DFT results

At the B3LYP-D4/C-PCM with no outer waters level, MoO3(C3H2O4)(H2O)²⁻ (aq) (distorted octahedral, singlet, ligand bound by 2 carboxyl O; ligand, in any protonation state: malonate) shows a molybdenum–carboxyl oxygen bond length of 2.200 Å, a shortest bond length from Mo to oxo of 1.737 Å, a longest bond length from Mo to oxo of 1.745 Å and a Mo–O(H2O) bond length of 2.436 Å.